At the rev-vdW-DF2 level, the HCOOH* → HCOO* + H* step on rhodium(111) carrying 2.5 preadsorbed N,N'-dimethylacetamidinate (Me-amd) ligands per nm² (1.57 nm² cell, Me-amd: N,N'-dimethylacetamidinate) (remark: this method missed its lab check on clean surfaces' barriers; any barrier to entering the layer is left out) shows an apparent activation barrier, referenced to the gas-phase reactant of -0.47 eV.
At the RPBE level, Zr diffusion along the Σ3 (112)[1-10] symmetric tilt grain boundary in bcc Mo (remark: the same calculation in r2SCAN missed its lab check) shows an energy difference between substitutional Zr and the most stable state of Zr there of 0.00 eV and an E(Zr_Mo + V_Mo pair) − E(most stable Zr state there) of 2.02 eV.
At the r²SCAN+rVV10//rev-vdW-DF2 level, adsorbed CF$_{4}$ on Ir(100) (remark: the same calculation in rev-vdW-DF2 missed its lab check) shows an adsorption energy ΔE$_{ads}$ (exothermic negative) of -0.24 eV and an E$_{form}$ (ref. HF(g), CH$_{4}$(g), H$_{2}$(g)) of 2.29 eV.
According to rev-vdW-DF2, the band of the rock of NH2 bonded to Si (2 modes per cell) at the reacting site before the step N-H* + SiMe3Cl → N-SiMe2Cl* + CH4 on β-Si3N4(0001) with 6.0 NH2 and 6.0 NH per nm² (1.5 nm² cell) (remark: not checked against measurements; less sure, as it couples to atoms that were held) has an infrared intensity I$_{⊥}$ (per cell, field perpendicular to the surface plane) of 3.7 km/mol.
At the r²SCAN+rVV10 level, the etch step (*NH)(*O)SiF2 + HF(g) + HF(g) → (*NH)SiF3 + *OH + HF(g) (HF breaking the Si-O back bond, with a second HF as the proton's relay; once the site has reacted with 1 HF) on amorphous Si$_{2}$N$_{2}$O with 1.7 × 10¹⁴ NH$_{2}$/cm², 3.4 × 10¹⁴ OH/cm² and 3.4 × 10¹⁴ NH/cm² (at the Si coordinated before reaction to two F (1.58, 1.60 Å), one O (1.62 Å) and one N (1.68 Å), the 1.62 Å bond breaking, 1.18 nm² cell) (remark: not checked against measurements; its edge-sharing tetrahedra may be unusually reactive; one patch of a glass that a learned potential made; one site of one small amorphous model; the surface is metastable, as it has a lower form) shows a reaction energy from separated reactants to separated products of -0.43 eV and an E(adsorbed products) − E(separated reactants) of -1.16 eV.
According to TASK on r²SCAN geometries, cerium-doped R3m InGaZnO$_{4}$ with a dopant concentration of 1.4×10²¹ cm⁻³ (11.1% of the indium sites) (layered Ga/Zn ordering, periodically repeated neutral impurities, r2SCAN lattice of the pure host crystal, spin-orbit coupling not included) (remark: not checked against measurements; one dopant per cell can't show mixed charge states; dopant states pin the Fermi level, so the carrier count is an estimate) has a free electrons per dopant of 0.31.
At the PBEsol ΔSCF on r²SCAN+rVV10 geometries level, an F atom (bonded to 2 Ga of the surface) of reacted ClF3 (split into Cl (on As), F (on As) and 2 × F (on Ga)) on clean GaAs(110) slab (at a coverage of 0.74/nm²) (remark: its lab check passed, but had no case like this; other products may be lower) shows a F 1s core-level binding energy (CLBE, from the surface's pre-adsorption vacuum level, aligned to one measured peak) of 689.67 eV.
At the r²SCAN on PBEsol geometries level, randomly distributed C interstitials in orthorhombic dinickel silicide (Ni$_{2}$Si) (No. 62) (6.2 for every 100 atomic sites of the perfect crystal) shows a DOS at E$_{F}$ of 0.42 states/(eV atom).
At the RPBE//r²SCAN+rVV10 level, the etch step (*Ge)2(*GeH)Ge(SH) + HF(g) + HF(g) → (*Ge)(*GeH)GeF(SH) + *GeH + HF(g) (HF breaking the Ge-Ge back bond, with a second HF as the proton's relay) on Ge(100)-(2×1), with one SH and one H on each dimer, and every SH on the same side of the row (at a site where one Ge atom starts bonded to S at 2.26, Ge at 2.45, Ge at 2.46, Ge at 2.50 Å, 1.28 nm² cell) (remark: r2SCAN+rVV10 missed its lab check on barriers) shows a reaction barrier with respect to the adsorbed reactant of 1.62 eV, an E$_{TS}$ − E$_{separated}$ reactants of 1.39 eV and a transition-state energy relative to the adsorbed products of 0.63 eV.
At the DFT-LDA level, o-ZrO$_{2}$ (Pca2_1) anion-codoped with N (1.56% of the anion sites) and Cl (1.56% of the anion sites) (no applied stress, Zr$_{32}$O$_{62}$NCl model cell, single-domain crystal, axis convention: 1 the longest axis, 3 parallel to P on the fluorite-referenced branch) (remark: not checked against measurements) shows an e33 of -1.73 C m⁻², an e31 of -1.23 C m⁻², an e32 of -1.71 C m⁻², an e15 of -0.20 C m⁻² and an e24 of 0.74 C m⁻².
At the r²SCAN+rVV10 level, the reaction Nb-O + H2S → Nb-SH + H-O of one molecule with one Nb-O bond in glassy Nb$_{2}$O$_{5}$ (in the product state after cleavage of one typical Nb–O bond (length 1.86 Å, Nb–O–Nb angle 145°, Nb center bound to 6 O, departing O to 2 Nb)) (remark: a learned potential made the glass; other bonds change too; the molecule splits at another bond first) shows a q$_{Bader}$(attacked Nb) of 2.70 e, a Bader charge of the leaving oxygen of -1.28 e, a net Bader charge on the reacting molecule's S of -0.40 e and a Bader charge q(H) of the transferred atom of 0.64 e.
According to rev-vdW-DF2, the band of the bend of OH bonded to Ga (the higher in wavenumber of 2 such; one mode per cell) at the reacting site before the step O-ZrCl3* + H2O → O-ZrCl2(OH)* + HCl (earlier: ZrCl4 binds at O-H and loses Cl as HCl) on amorphous InGaZnO4 with 6.9 OH per nm² (1.2 nm² cell) (remark: such values missed their lab check in r2SCAN+rVV10; one small patch, and a learned potential made the glass; other bonds also changed, which the equation doesn't show) has a harmonic frequency of 994 cm^-1.
According to r²SCAN+rVV10, the band of the O-H stretch of OH bonded to two Hf (one mode per cell) at the reacting site before the step O-H* + HfCl4 → O-HfCl3* + HCl on amorphous HfO2 with 6.7 OH per nm² (1.2 nm² cell) (remark: such values missed their lab check in r2SCAN+rVV10; one small patch, and a learned potential made the glass) has a harmonic frequency of 3816 cm^-1, a Morse estimate of the anharmonic vibrational wave number of 3628 cm^-1 and a vibrational wavenumber in the harmonic approximation with hydrogen exchanged for deuterium of 2779 cm^-1.
At the r²SCAN on HSE06 geometries level, a phosphorus-on-silicon substitution complexed with a vanadium-on-silicon substitution in 4H-silicon carbide (No. 186) (4H polytype, charge +1, spin 1/2, on the quasi-cubic site of Si and the quasi-cubic site of Si, about C1 symmetry, nucleus: V with 4 C at 1.95 to 2.00 Å, part of the defect and with the most spin) (remark: not checked against measurements) shows a ⁵¹V quadrupolar coupling constant of -5.53 MHz.
According to DFT (r2SCAN), an O atom (bonded to 2 Ga and 1 Zn; 3.07 Å from the defect) at interstitial H (charge -1; as a hydroxyl; nearest metals Ga at 2.4 Å, Ga at 2.5 Å, Ga at 2.5 Å, Ga at 2.6 Å and Zn at 2.6 Å) in amorphous Ga-Zn oxide (Ga:Zn = 5:1) (remark: not checked against measurements; a learned potential made the glass; metals trap two of the electrons; includes a lasting rearrangement of the glass; without the cell's charged background, about 0.2 eV higher per unit of positive charge; with the core hole its sign may differ) has an initial-state ΔBE(O 1s) vs. the O mean in the defect-free film of -0.47 eV and a defect-induced initial-state shift in the O 1s binding energy of the same atom of -0.07 eV.
At the r²SCAN+rVV10 level, the short-circuited Rh/o-Hf$_{0.5}$Zr$_{0.5}$O$_{2}$/Rh heterostructure (polar Pca2_1 phase, all layers (111)-oriented) (10 cation layers, ordered cation arrangement, fcc rhodium pseudomorphic to the film, single ferroelectric domain, abrupt junctions, P relative to centrosymmetric cubic fluorite) (remark: not checked against measurements) shows a minimum principal strain of the electrode matched to the film (tensile positive) of 0.5 % and a major principal strain imposed on the electrode to fit the film (positive in tension) of 3.2 %.
According to binary-encounter-Bethe (BEB) theory on G0W0 levels//ωB97X-D3(BJ), gaseous Si(NMe2) (name: (dimethylamido)silicon) (remark: not checked against measurements) has an electron impact energy at maximum σ$_{ion}$ of 64 eV.
According to PBEsol on r²SCAN geometries, dissolved Ga in RhAl (Pm-3m) (rich limits set by the pure elements or spontaneous vacancies, ignoring other compounds) (remark: the same calculation in r2SCAN missed its lab check; this route is in doubt) has a Rh-rich equilibrium activation enthalpy of diffusion via V_Rh, with its most stable site as the zero of energy of 9.72 eV and an equilibrium E$_{a}$ for Rh-vacancy-assisted diffusion from the ground-state site, Al-rich of 3.91 eV.
At the HISS level, As on O's site in monoclinic ZrO2 (P21/c) (on the O site with 3 Zr neighbours at a mean 2.09 Å, net spin 1 μB at charge +6 and 0 μB at charge +5, in a metastable form at charge +5) (remark: it has rearranged away from the named sites; one charge is never the lowest (negative U); an unsure charge correction; the host also self-traps holes; such values missed their lab check) shows a photon energy of vertical emission on hole capture at charge +5, if radiative of 0.10 eV and an E$_{opt}$ (vertical), hole photoionization to the valence band from charge +6 of 3.29 eV.
According to LAK on r²SCAN geometries, an O atom (bonded to 3 In and 1 Zn; 3.77 Å from the defect) at an O vacancy with two H 4.1 and 4.2 Å away (charge 0; as two H on metals; the missing O was bonded to 4 In; the metals nearest to the vacant site are In at 2.3 Å, In at 2.6 Å, In at 2.6 Å, In at 2.8 Å and Zn at 3.0 Å) in amorphous ternary oxide containing indium and zinc in a mole ratio of 1 to 2 (remark: such values missed their lab check; a learned potential made the glass) has a C_Q (e²qQ/h) of ¹⁷O of 2.25 MHz.
At the r²SCAN+rVV10 level, a free-standing TiO$_{2}$(100) thin film (rutile, P42/mnm, 6 cation layers) (2×2 in-plane cell, uptake of 5 HF per face per 54 Å²) (remark: not checked against measurements) shows an average bond distance in metal layer 1 counting inward from the surface (mean of top and bottom) of 1.917 Å, an average bond distance in metal layer 2 counting inward from the surface (mean of top and bottom) of 1.946 Å and an average bond distance in metal layer 3 counting inward from the surface (mean of top and bottom) of 1.951 Å.
At the HSE06 on r²SCAN+rVV10 geometries level, w-Al$_{0.75}$Sc$_{0.25}$N:(Si,C) with Si substituting 8.33% of cations and C substituting 8.33% of anions (stress-free, single Al$_{32}$Sc$_{12}$Si$_{4}$C$_{4}$N$_{44}$ special quasirandom structure, lowest-barrier path found without constraints for polarization reversal in 48 formula units) shows a calculated energy gap (at the transition state) of 3.31 eV.
At the HSE06 on r²SCAN+rVV10 geometries level, Pca2₁ ZrO$_{2}$ with 6.25% La on cation sites, compensated by vacancies on 1.56% of O sites ((001) thin film, 0% epitaxial strain, one Zr$_{30}$La$_{2}$O$_{63}$ SQS supercell, lowest unconstrained path found for ferroelectric switching of 32 f.u.) (remark: not checked against measurements) shows a polarization reversal barrier of 24.2 meV per formula unit.
According to PBEsol ΔSCF on HSE06 geometries, a Si atom (bonded to 1 H at 1.49 Å and 3 Si at 2.35 to 2.38 Å; 4.2 Å from the defect's centre; 0.9 Å into the Si from the interface) at interstitial H (charge +1; 0.1 Å into the amorphous SiO2 from the interface) in a stack of SiO$_{2}$-covered Si(110) (remark: atoms' shifts narrowly missed their lab check; one small model of the interface; atoms move off their sites; the frozen core made Si's shifts 12% too large in test molecules) has a Si 2p BE shift vs. the same atom without the defect of 0.35 eV, an initial-state component of the Si 2p CLS vs. the same atom in the defect-free cell of 0.38 eV and a screening part of the defect-induced Si 2p core-level shift (same atom, with vs. without the defect) of -0.03 eV.
At the r²SCAN+rVV10 level, the band of the antisymmetric Al-Cl stretch of Cl bonded to Al (mixed with the Al-O stretch of OH bonded to Al and Si; one mode per cell) at the reacting site after the step O-SiMe3* + AlCl3 → O-AlCl2* + SiMe3Cl (earlier: SiMe3(NMe2) binds at O-H and loses NMe2 as HNMe2) on alpha-cristobalite SiO$_{2}$ (101) surface carrying 4.9 × 10¹⁴ single silanols/cm² (simulation cell of 1.6 nm²) (remark: the product may have lower forms; less sure, as it couples to atoms that were held) shows a fraction of the band's vibrational character from the assigned motion of 56 %.
At the harmonic transition-state theory on r²SCAN+rVV10//rev-vdW-DF2 level, Si$_{3}$H$_{8}$* dissociation to SiH$_{3}$SiHSiH$_{3}$* and H* on the Ni/Si-terminated NiSi(111) surface at a preadsorbed PF$_{3}$ coverage of 2.6 nm⁻² (A = 1.16 nm²) (remark: the same calculation in rev-vdW-DF2 missed its lab check on clean surfaces' barriers; any barrier to entering the layer is left out) shows a log10 of the probability of reaction per impinging gas molecule at 300 °C, provided the layer does not block it of -1.1.
At the HSE06 on r²SCAN+rVV10 geometries level, La- and P-codoped o-Hf$_{0.5}$Zr$_{0.5}$O$_{2}$ (Pca2₁), La at 6.25% and P at 6.25% of the cation sublattice (no applied stress, Hf$_{14}$Zr$_{14}$La$_{2}$P$_{2}$O$_{64}$ quasirandom supercell (one configuration), homogeneous reversal via polar-spacer layer interchange) (remark: the polar phase is strongly distorted; a more distorted form of the stress-free polar phase is lower) shows a calculated energy gap (at the transition state) of 5.40 eV.
At the hybrid DFT (HSE06) level, C on O's site next to a vacancy of O in beta-Ga2O3 (C2/m) (charge -1, spin 1/2, on the O site with 3 Ga at a mean 1.91 Å and the O site with 4 Ga at a mean 2.01 Å, about Cs symmetry, nucleus: O with 3 Ga at 1.83 to 1.95 Å, 3.53 Å from the atom with the most spin, mean of 2 alike) (remark: this charge is never the stable one) shows a PAW-sphere p spin population of the atom of 0.006 electrons.
According to ωB97M-V/SMD//B3LYP-D4, the aqueous oxidation of the Si-H bond of Si-H on the dimer of a nine-atom cage cut from Si(100) and capped with H (a cluster model of silicon) by ClO⁻ (reactants plus 3 explicit H2O, etchant conc. 1 M, multistep oxidative route) (remark: this method missed its lab check; the change with temperature is unreliable; only the oxidant's O transfer was searched, and its Cl transfer may be much faster) has a largest free energy barrier at 80 °C measured from the reactants or any preceding minimum of 100.1 kJ/mol and a per-bond log10 TST rate (rate in s⁻¹) for 1 M etchant at T = 80 °C of -1.9.
At the PBE0-D3(BJ)//ωB97X-D3(BJ) level, the reactant complex of the gas-phase reaction Ir(Me-amd)(CO)$_{2}$ + CH$_{3}$OH → IrH(Me-amd)(CH$_{3}$O)(CO)$_{2}$ (oxidative addition) (singlet; Me-amd: N,N'-dimethylacetamidinate) (remark: not checked against measurements) shows a ΔH_298 with respect to the isolated reactants of -26.4 kJ/mol.
At the PBEsol on HSE06 geometries level, the nitrogen-vacancy pair ($\mathrm{N_{O}}$–$\mathrm{V_{Al}}$) in theta-aluminum oxide (charge +3, spin 1/2, on the Al site with 4 O at a mean 1.77 Å and the O site with 3 Al at a mean 1.83 Å, about Cs symmetry, nucleus: O with 1 N at 1.34 Å and 3 Al at 2.15 to 2.17 Å, 1.34 Å from the atom with the most spin) shows a ¹⁷O A$_{iso}$ of -27.3 MHz, a ¹⁷O anisotropic HFCC A$_{aniso}$ (A∥ = A$_{iso}$ + 2A_aniso) of -25.0 MHz, a nuclear quadrupole coupling constant of ¹⁷O of -13.8 MHz and a Voronoi spin population of the atom of 0.133 electrons.
According to hybrid DFT (HSE06), interstitial O near the interface of SiO2 on the polar faces of 4H-SiC (0.6 Å into the amorphous SiO2 from interface 2, the C face, (000-1), of 4H-SiC against SiO2, bonded to 1 C + 2 Si at charge +2, bonded to 2 Si at charge -2) (remark: one site in one model; a metastable level; its depth differs with its charge; this method missed its lab check) has an ε(+2/+1) − E$_{VBM}$, 4H-SiC of 0.57 eV, a thermodynamic charge-transition level ε(+2/+1) below the conduction-band minimum of 4H-SiC of 2.56 eV, an E(+2/+1) − E$_{V}$, with E$_{V}$ of amorphous SiO$_{2}$ of 2.89 eV and a separation between the amorphous SiO$_{2}$ conduction-band edge and the +2/+1 trap level, E$_{C}$ − E$_{t}$ of 4.58 eV.